DFT results

| formula | space group | functional | shear modulus [GPa] | Young's modulus [GPa] |
|---|---|---|---|---|
| Sr2P2Se6 | No. 14 | r2SCAN+rVV10 | 16 | 42 |
| Pd13Se2 | No. 2 | r2SCAN | 25 | 70 |
| AgPtSbS3 | P212121 | r2SCAN+rVV10 | 17 | 44 |
| FeNb3S6 | No. 182 | r2SCAN | 58 | 142 |
| Tl2Cu2SnTe4 | No. 42 | r2SCAN+rVV10 | 18 | 45 |
| LiNiSbO4 | No. 74 | r2SCAN+U | 64 | 161 |
| V2GaC | No. 194 | r2SCAN | 133 | 322 |
| Zn2AsN3 | No. 36 | r2SCAN | 88 | 226 |
| Ga3O3N | No. 166 | r2SCAN+rVV10 | 110 | 283 |
| Li2Cd5O5 | No. 12 | r2SCAN | 38 | 101 |
| Cr6O11 | No. 2 | r2SCAN | 118 | 303 |
| RbMoSbO6 | No. 46 | r2SCAN | 57 | 141 |